Q: What does rev-vdW-DF2 give for a substitutional I impurity at a lattice site 2.1 Å beneath the (111) surface of Cu (remark: metastable, as a structure with a displaced host atom lies over 1 eV lower)?
A: The height of I above the clean surface's top atoms is -1.86 Å, the displacement of I from the lattice site is 0.20 Å, the distance from I to the nearest Cu is 2.63 Å, the Bader charge of I is -0.09 e and the largest displacement of a host atom is 0.46 Å.

Task: estimate the rev-vdW-DF2 result for I-substituted C54-TiSi2(131) (one Ti site, 2.8 Å below the Si/Ti-terminated surface) (indexed with a < b < c, I off-site after relaxation) (remark: a host atom moved far off its site; metastable, as a structure with a displaced host atom lies over 1 eV lower).
Answer: height of I above the clean surface's top atoms -2.03 Å, displacement of I from the lattice site 0.92 Å, distance from I to the nearest Si 2.62 Å, distance from I to the nearest Ti 2.66 Å, Bader charge of I -0.41 e and largest displacement of a host atom 1.24 Å